With r²SCAN, we obtain for cubic Li2PtGa [F-43m] an electron-phonon resistivity at 300 K of 8.7 μΩ·cm.